Simulation summary

Crystal	Space group	Case	Functional	Remark	Result
monoclinic ordered Cd0.75Zn0.25Te0.75Se0.25	Cm, #8	-	PBEsol	-	cell volume per atom 31 Å^3/atom
orthorhombic ordered In0.8Al0.2P0.8As0.2	Imm2, #44	Ru atom occupying an In lattice site (RuIn) (site 3 of 4), substitution level 1/20	PBEsol	doubtful: the moment doesn't fit the electron count, so bands are partly filled on this k-mesh	total spin moment m_s of the cell 0.852 μB; maximum site-projected spin moment 0.272 μB
Hf2ZrSn2S10	Cm	-	r²SCAN+D3(BJ)	-	length of lattice vector a 13.38 angstrom; unit-cell parameter b 3.642 angstrom; lattice parameter c 14.12 angstrom; ρ 4.863 g/cm3; average nearest-neighbor distance 2.534 angstrom; cell angle beta (conventional cell) 92.86 degrees
tetragonal Cu2NiMo(110) slab	P4mm, #99	film thickness 3.7 Å	r2SCAN	-	N(E) within ~0.2 eV of E_F 0.617 states/eV per atom